Simulation summary

When an epitaxial Ru film lattice-matched in plane to the bare ZrN(100) substrate is calculated with RPBE (remark: the same calculation in r2SCAN+rVV10 missed its lab check on wetting; a stack has a lower form in a 2×2 cell), the energy per atom to add monolayer 2 from the unstrained bulk metal is 0.31 eV and the energy per atom to add monolayer 3 from the unstrained bulk metal is 0.21 eV. When Zn grown pseudomorphically on Ag(110) is calculated with DFT-PBEsol (remark: the same calculation in r2SCAN+rVV10 missed its lab check on wetting; two layers have merged into one denser, buckled layer), the energy per atom to add monolayer 2 from the unstrained bulk metal is 0.11 eV and the energy per atom to add monolayer 3 from the unstrained bulk metal is -0.22 eV. When Zn grown pseudomorphically on Au(110) is calculated with rev-vdW-DF2 (remark: the same calculation in r2SCAN+rVV10 missed its lab check on wetting; two layers have merged into one denser, buckled layer; includes a change of the substrate itself; a form with a torn or sheared substrate is lower), the energy per atom to add monolayer 2 from the unstrained bulk metal is 0.17 eV. When an osmium film strained to the in-plane lattice constant of bare cubic TaN(100) is calculated with RPBE (remark: the same calculation in r2SCAN+rVV10 missed its lab check on wetting; depends on the slab's thickness, as the crystal is unstable; includes a change of the substrate itself; a form with a torn or sheared substrate is lower; a soft, vacancy-free slab, unlike the real crystal; the slab's layers can slide, which moves energies by 0.2 eV), the energy per atom to add monolayer 2 from the unstrained bulk metal is 0.47 eV. When Ir grown pseudomorphically on Au(110) is calculated with DFT-PBEsol (remark: the same calculation in r2SCAN+rVV10 missed its lab check on wetting; two layers have merged into one denser, buckled layer; includes a change of the substrate itself; a form with a torn or sheared substrate is lower), the energy per atom to add monolayer 2 from the unstrained bulk metal is -0.05 eV. We ran r2SCAN+rVV10 on Ni grown pseudomorphically on Pd(110) (remark: this method missed its lab check on wetting; the slab's magnetism may be an artefact) and found that its energy per atom to add monolayer 2 from the unstrained bulk metal is 0.68 eV and its energy per atom to bury the first monolayer under the substrate's top layer is 0.06 eV. When a rhenium film strained to the in-plane lattice constant of bare cubic TaN(100) is calculated with r2SCAN+rVV10 (remark: this method missed its lab check on wetting; depends on the slab's thickness, as the crystal is unstable; includes a change of the substrate itself; a form with a torn or sheared substrate is lower; a soft, vacancy-free slab, unlike the real crystal; the slab's layers can slide, which moves energies by 0.2 eV), the energy per atom to add monolayer 2 from the unstrained bulk metal is -0.41 eV. We ran rev-vdW-DF2 on Cu grown pseudomorphically on Ni(100) (remark: the same calculation in r2SCAN+rVV10 missed its lab check on wetting; the program warned about an electronic state) and found that its energy per atom to add monolayer 2 from the unstrained bulk metal is 0.01 eV and its energy per atom to add monolayer 3 from the unstrained bulk metal is 0.00 eV. When Co grown pseudomorphically on Ni(100) is calculated with rev-vdW-DF2 (remark: the same calculation in r2SCAN+rVV10 missed its lab check on wetting; the program warned about an electronic state), the energy per atom to add monolayer 2 from the unstrained bulk metal is -0.01 eV and the energy per atom to add monolayer 3 from the unstrained bulk metal is 0.00 eV.